Simulation summary

At the r2SCAN level, a periodically ordered alloy containing 1 P_As per 4 As lattice sites in gallium arsenide in F-43m, no. 216 (neutral Ga₄As₃P supercell, space group P-43m, uniaxial tension along [111], all other stress components relaxed) shows a volume change at 1% tensile strain of 0.7 %, a volume change at 2.5% tensile strain of 1.7 %, a volume change at 5% tensile strain of 3.4 %, a volume change at 7.5% tensile strain of 5.4 %, a volume change at 10% tensile strain of 7.4 % and a volume change at 12.5% tensile strain of 9.6 %.
According to ωB97X-D3(BJ), the gas-phase addition MoO2F2 + BCl3 → MoO(BCl2O)ClF2 has a Hirshfeld charge on Mo in the product of 1.00 e and a Hirshfeld charge on B in the product of 0.21 e.
According to transition-state theory on ωB97M-V//r2SCAN+rVV10, the reaction O-H* + AlCl3 → O-AlCl2* + HCl (first ligand exchange) on OH-terminated α-cristobalite SiO₂(101), 4.9 single SiOH/nm² (1.63 nm² surface cell) (remark: r2SCAN+rVV10 missed its lab check on barriers; a lower path may exist) has a log k (base 10, s⁻¹) referenced to the adsorbed state, T = 100 °C of 4.2, a log k (base 10, s⁻¹) referenced to the adsorbed state, T = 200 °C of 5.8, a log k (base 10, s⁻¹) referenced to the adsorbed state, T = 300 °C of 6.9 and a log k (base 10, s⁻¹) referenced to the adsorbed state, T = 400 °C of 7.7.
At the transition-state theory on r2SCAN+rVV10 level, the reaction MoO2Cl2 → MoO2Cl* + Cl* at a full inhibitor layer of (dimethylamino)trimethylsilane (bound by SiMe3(NMe2) + H* → SiC3H9* + C2H7N; 2.5 per nm²) on amorphous HfO₂ surface bearing 6.7 OH groups per nm² (1.19 nm² periodic slab, gas held at 10 Pa) (remark: not checked against measurements; in the adsorbed product the ligand only bridges to the surface; one patch of a glass that a learned potential made; the product can fall back, so it assumes a further step that takes 1 s; with estimated vibrations) shows a log10 of the site-normalized net reaction rate in s⁻¹ at 250 °C, with competing channels neglected of -8.8, a log10 of the site-normalized net reaction rate in s⁻¹ at 400 °C, with competing channels neglected of -9.9 and a log10 of the site-normalized net reaction rate in s⁻¹ at 550 °C, with competing channels neglected of -10.6.
At the PBEsol level, symmetric [1-210] tilt GB on the (10-15) plane in hcp Zr (remark: not checked against measurements; the work of separation may be too high; may not be converged; may depend on the cell's size) shows a work of separation into two free surfaces of 3.12 J/m2.
According to ωB97M-V//ωB97X-D3(BJ), gaseous SiCl3(CH2CHCH3) has a lowest-energy spin multiplicity of 2.
According to harmonic transition-state theory on rev-vdW-DF2, the reaction Rh(EtCp)(cod)* → Rh(cyclo[C(CHCH3)CHCHCHCH])(cod)* + H* on Rh(111) precovered with 1.3 (EtCp) per nm² (1.57 nm² cell, cod: 1,5-cyclooctadiene) (remark: this method missed its lab check on clean surfaces' barriers; may be too fast, as any rise to the separated fragments isn't counted) has a 200 °C forward rate constant, log10(k/s⁻¹) of 10.0, a 300 °C forward rate constant, log10(k/s⁻¹) of 10.5 and a 400 °C forward rate constant, log10(k/s⁻¹) of 10.9.
At the r2SCAN ΔSCF on r2SCAN+rVV10 geometries level, an O atom (in C4H10AlO; bonded to C and Al, and to Ru of the surface) of reacted AlMe2(OiPr) (split into C4H10AlO (on Ru) and CH4 (with H from the slab, with no bond to the surface)) on Ru(0001), with a full layer of H in fcc hollows (coverage 0.99 per nm²) (remark: not checked against measurements; other products may be lower) shows a core-level O 1s binding-energy shift (relative to O bonded to C and Al in gaseous AlMe2(OiPr), after adding the adsorbate-free surface's work function) of -1.09 eV, an initial-state part of the O 1s shift (relative to O bonded to C and Al in gaseous AlMe2(OiPr), after adding the adsorbate-free surface's work function) of 1.48 eV and a final-state (screening) part of the O 1s shift (relative to O bonded to C and Al in gaseous AlMe2(OiPr), after adding the adsorbate-free surface's work function) of -2.57 eV.
According to r2SCAN+rVV10, AlCl₃ adsorbed on hydroxylated α-Al₂O₃(0001), with 5.1 terminal OH and 5.1 bridging OH per nm² (adsorbed as the whole molecule, 0.73 per square nanometre) (remark: a bond of the surface opens) has a total Bader charge summed over the adsorbate atoms, net of nuclear charge of 0.03 e and an adsorption-induced vacuum level shift of -0.73 eV.
At the r2SCAN+rVV10 level, the reaction 2 Sb (top layer) → Sb2(g) + a dimer vacancy (desorption of a group V dimer) at the two atoms of one dimer (bare Sb and bare Sb) on clean Si(001)-2×1, strained by +3.0% in its plane, with its top layer of Sb (2.51 nm² cell) (remark: for the first to leave a perfect terrace) shows a ΔZPE of reaction (to separated products) of -0.08 eV.
According to r2SCAN+rVV10//rev-vdW-DF2, SiHCl₃ adsorbed on the Si-terminated C54-TiSi₂(111) surface precovered with 8.8 Si atoms/nm² (surface cell area 1.36 nm²) (remark: the same calculation in rev-vdW-DF2 missed its lab check on clean surfaces) has an Ead (negative = bound) of -0.37 eV.
At the DD-r2SCAN level, a v_{N} center in beta-silicon nitride (at the N site with 3 Si neighbors (average distance 1.74 Å), spin moment 1 μB in the -2 charge state and 0 μB in the -3 charge state) (remark: a lower electronic state was found; such values missed their lab check) shows a vertical photoionisation energy for electron release from charge state -3 of 1.92 eV and an Eem^vert (h⁺ capture, initial q = -3) of 5.03 eV.
According to RPBE//r2SCAN+rVV10, the reaction Y* + PMe3(g) → Y(PMe3)* at a top Y atom (originally bonded to 8 F) on YF₃(010) (1.66 nm² surface cell) (remark: not checked against measurements) has a reaction energy of the ligand's uptake of -0.13 eV.
According to RPBE//rev-vdW-DF2, the reaction cyclo[CH2CH2CH2CH2CH2]* → cyclo[CH2CH2CH2CH2CH]* + H* on Si-terminated hexagonal MoSi2(10-11) (remark: the barrier may be too low, as DFT didn't follow the whole path; the reactant is unbound in this method, so this means little) has a reaction barrier measured from the adsorbed reactant of 1.80 eV.
According to DD-RSH-CAM, Na on In's site in bixbyite In2O3 in Ia-3 (on the 24d site with 6 O neighbours at a mean 2.19 Å) (remark: the host's gap may be too wide) has a (1+/0) level relative to the valence band maximum of 2.25 eV, a donor ionization energy (1+/0) of 1.43 eV, a (0/2−) level relative to the valence band maximum of 2.39 eV and a (0/2−) level's depth below the conduction band minimum of 1.29 eV.
According to r2SCAN-D4//ωB97X-D3(BJ), the gas-phase dissociative electron attachment e⁻ + HfCp(OMe)3 → HfCp(OMe)2⁻ + OCH3 (remark: not checked against measurements) has a thermochemical threshold Eth(0 K) of 4.65 eV.
According to r2SCAN+rVV10, pristine InP(110) after adsorption of 8.2 HF/nm² (1.47 nm² surface cell) (remark: a rebuilt layer, which a real surface needn't reach; from a provisional projection) has an average ICOHP of the intact P–In back bonds before surface modification (lifted surface P bonded to 2 added H) of -5.06 eV and an ICOHP on the modified surface averaged over the intact backbonds to In neighbors of a raised surface P bearing 2 added H of -5.15 eV.
At the PBE0-D3(BJ)//ωB97X-D3(BJ) level, the gas-phase dissociative ionization e⁻ + AsOI → AsO⁺ + I + 2 e⁻ (remark: not checked against measurements) shows a thermochemical threshold Eth(0 K) of 10.78 eV.
At the r2SCAN+rVV10 level, a full inhibitor layer of 1,3-dimethylimidazol-2-ylidene (bound by IMe → C5H7N2* + ½ H2) on pristine (100) surface of TiN (1.78 nm² supercell, coverage of 3.4 molecules/nm²) shows a surface work function of 1.55 eV.
At the PBEsol level, random substitution of tantalum by titanium in tantalum carbide in Fm-3m, no. 225 (concentration 6% on the tantalum sublattice, 2.9 per 100 sites overall) shows a root-mean-square displacement of atoms from their ideal lattice positions of 0.01 Å and a largest principal strain against the perfect crystal at equal volume (in any cell, uncertain by up to 2 points) of 0.2 %.
According to LAK on r2SCAN geometries, a Ga atom (bonded to 4 O; 2.69 Å from the defect) at an O vacancy holding one H (charge +1; as H on metal; the missing O was bonded to 1 In and 2 Ga; nearest metals Ga at 1.8 Å, In at 2.3 Å, Ga at 2.7 Å, In at 3.6 Å and In at 3.6 Å) in amorphous In-Ga-Zn oxide (In:Ga:Zn = 4:1:1) (remark: such values missed their lab check; a learned potential made the glass) has a ⁷¹Ga C_Q of 30.3 MHz.
At the HSE06 on r2SCAN geometries level, an O atom (bonded to 3 In and 1 Zn at 2.03 to 2.38 Å) in amorphous 2:1:1 indium-gallium-zinc oxide (undefected host, quenched structure no. 2) (remark: such values missed their lab check; a learned potential made the glass) shows a ¹⁷O quadrupole coupling C_Q (eQV_zz/h) of 2.06 MHz.
According to r2SCAN, Y₂CH₂ in P-3m1, no. 164 (r2SCAN lattice parameters and atomic positions) has a mean Fermi velocity vF of 4.07 ×10⁵ m/s.
At the LDA level, the 8-formula-unit perovskite SrTiO₃ cell containing 1 W in place of Ti and 1 vacant Sr site (lowest arrangement found, stress-free, space group R3, pseudocubic axes a ≤ b ≤ c) (remark: the same calculation in r2SCAN+rVV10 missed its lab check; the cell is polar, so this may be a frozen ferroelectric's response; omits the quantum motion that keeps real SrTiO3 non-polar) shows an a-axis soft-mode frequency of 132 cm-1, a soft phonon frequency for polarization along b of 132 cm-1, a c-axis soft-mode frequency of 132 cm-1, a soft-mode fraction of the ionic dielectric constant along a of 0.14, a ratio of the soft-mode dielectric strength to the ionic permittivity along b of 0.14 and a c-axis soft-mode contribution normalized to the c-axis ionic dielectric constant of 0.14.
At the B3LYP-D4/C-PCM level, the aqueous oxidation of the Ge-Ge bond of GeH2(GeH3)-GeH3 (a cluster model of germanium) by H2O2 with HCl (3 extra waters included explicitly, relative to the preassociated etchant at 1 M, single-step oxidation path) (remark: this method missed its lab check; ωB97M-V's barriers for Ge and SiGe are far above those from measured etch rates) shows a free energy difference at 25 °C between the two points that fix the ωB97M-V barrier (upper minus lower) of 130.5 kJ mol⁻¹.
According to PBEsol, monoclinic (P21/c) Hf0.5Zr0.5O2 with Fe on 12.5% of the cation sites and compensating vacancies on 3.12% of the O sites (stress-free, one quasi-random Hf14Zr14Fe4O62 cell) has an average low-frequency dielectric constant at constant strain of 20.4, a smallest principal component of the clamped static dielectric tensor of 17.4, a middle principal static relative permittivity at fixed strain of 20.8 and a maximum principal static dielectric constant, strain-clamped of 23.1.
At the PBE0-D3(BJ) level, the gas-phase reaction Co(acac)(cod) → Co(cod) + acac (acac: acetylacetonato, cod: 1,5-cyclooctadiene) (remark: a ground state's spin is unsure) shows a closest Co···O distance to the leaving ligand in the undissociated reactant of 1.951 Å, a max. Co-O bond length, leaving ligand in reactant of 1.996 Å, a total WMBO to the leaving ligand of 0.49, a Bader charge of the leaving ligand in the reactant of -0.76 e and an electronic dissociation energy to unrelaxed fragments of 528 kJ mol⁻¹.
At the HSE06 on r2SCAN geometries level, an O atom (bonded to 1 In, 1 Ga and 1 Zn; 3.24 Å from the defect) at an O vacancy (charge 0; the missing O was bonded to 3 In and 1 Ga; nearest metals In at 1.9 Å, In at 2.0 Å, In at 2.5 Å, Ga at 2.5 Å and Ga at 2.9 Å) in non-crystalline InGaZnO₄ (remark: such values missed their lab check; a learned potential made the glass) shows a ¹⁷O quadrupole coupling C_Q (eQV_zz/h) of -4.81 MHz.
According to r2SCAN, F_i defect in amorphous In-Ga-Zn oxide, cation ratio In:Ga:Zn = 1:4:1 (Q = -1, fluoride ion, CN = 2, r(In–F) = 2.19/2.21 Å) (remark: a learned potential made the glass) has a harmonic frequency of the defect's highest localized mode with the host clamped of 355 cm-1 and a net charge on that F (Bader partitioning) of -0.81 e.
According to r2SCAN, PtPb3Bi in P42/mnm (r2SCAN structure) (remark: without dispersion, so weakly bound layers or chains may lie too far apart) has an areal ballistic conductance for transport normal to the (001) plane of 0.430 ×10¹⁵ S/m², an areal ballistic conductance for transport normal to the (100) plane of 0.284 ×10¹⁵ S/m², an areal ballistic conductance for transport normal to the (110) plane of 0.279 ×10¹⁵ S/m², an areal ballistic conductance for transport normal to the (101) plane of 0.420 ×10¹⁵ S/m² and an areal ballistic conductance for transport normal to the (111) plane of 0.408 ×10¹⁵ S/m².
At the r2SCAN ΔSCF on HSE06 geometries level, an O atom (bonded to 3 Hf at 2.08 to 2.48 Å and 1 In at 2.21 Å; 2.4 Å into the amorphous HfO2 from the interface) in a stack of a-HfO₂/a-In₂O₃ stack (remark: atoms' shifts narrowly missed their lab check; one small model of the interface; includes this model's interface dipole) shows an O 1s chemical shift from the average binding energy in the bulk-like region of the amorphous In₂O₃ of 0.11 eV.
According to ωB97M-V/C-PCM//B3LYP-D4, the reaction of the Ta₂O₅ model cluster TaO(OH)₂-OTaO(OH)₂ with two molecules of HF in water that breaks the Ta–O bond (via initial addition of the incoming ligand to the metal, 1 M etchant as a preformed complex, 3 added explicit waters) (remark: this method missed its lab check; the metal has fewer neighbors than in many solids, so may react far more easily than its film; the metal may hold too few waters; ωB97M-V's barriers on metals are below measured ones; forms with a further bridge, which can be much lower, were left out) has a largest free energy barrier at 25 °C measured from the reactants or any preceding minimum of 95.4 kJ mol⁻¹ and a log10 k (Eyring, per bond, k in s⁻¹, 25 °C, 1 M preassociated etchant) of -3.9.